{"compound": "CsEuI₃", "space_group": "Pnma, No. 62", "method": "r2SCAN+rVV10", "shear modulus G [GPa]": 7, "E-modulus [GPa]": 17}
{"compound": "TmNiBe₂", "space_group": "R3̄m, No. 166", "method": "DFT (PBE)", "shear modulus G [GPa]": 49, "E-modulus [GPa]": 127}
{"compound": "Th(PO₂Cl₂)(PO₄)", "space_group": "P2₁/c, No. 14", "method": "r2SCAN+rVV10", "shear modulus G [GPa]": 23, "E-modulus [GPa]": 58}
{"compound": "gamma′-NbCo₃", "system": "non-spin-polarized", "method": "DFT (r2SCAN)", "shear modulus G [GPa]": 147, "E-modulus [GPa]": 371}
{"compound": "VIr₅P", "space_group": "P4/mmm, No. 123", "method": "DFT (r2SCAN)", "shear modulus G [GPa]": 175.4, "E-modulus [GPa]": 445}
{"compound": "GdLuAsS", "space_group": "R3m, No. 160", "method": "DFT (r2SCAN)", "shear modulus G [GPa]": 59, "E-modulus [GPa]": 144}
{"compound": "ReO₂", "space_group": "Fm3̄m, No. 225", "system": "non-spin-polarized", "method": "DFT (PBE)", "shear modulus G [GPa]": 140, "E-modulus [GPa]": 365}
{"compound": "WReB", "space_group": "Fmmm, No. 69", "method": "DFT (r2SCAN)", "shear modulus G [GPa]": 173.9, "E-modulus [GPa]": 452}
{"compound": "GdAlC", "space_group": "Cmcm, No. 63", "method": "DFT (r2SCAN)", "shear modulus G [GPa]": 64, "E-modulus [GPa]": 159}
{"compound": "Pd₂CuSn", "space_group": "P4/mmm, No. 123", "method": "DFT (r2SCAN)", "shear modulus G [GPa]": 49, "E-modulus [GPa]": 134}
{"compound": "alpha-NaAlO₂", "method": "r2SCAN+rVV10", "shear modulus G [GPa]": 110, "E-modulus [GPa]": 267}
{"compound": "YCoB₄", "space_group": "Imma, No. 74", "method": "DFT (r2SCAN)", "shear modulus G [GPa]": 163, "E-modulus [GPa]": 388}
{"compound": "LiNi2Ga", "space_group": "I4/mmm", "method": "DFT (PBE)", "shear modulus G [GPa]": 56, "E-modulus [GPa]": 146}
{"compound": "NiRhZn₂", "space_group": "Fm3̄m, No. 225", "method": "DFT (r2SCAN)", "shear modulus G [GPa]": 70, "E-modulus [GPa]": 187}
{"compound": "ordered HgI₀.₅Br₁.₅", "space_group": "Pmc2₁, No. 26", "method": "r2SCAN+rVV10", "shear modulus G [GPa]": 6, "E-modulus [GPa]": 15}
{"compound": "CsSnI₃", "space_group": "P4/mbm, No. 127", "method": "r2SCAN+rVV10", "shear modulus G [GPa]": 8, "E-modulus [GPa]": 22}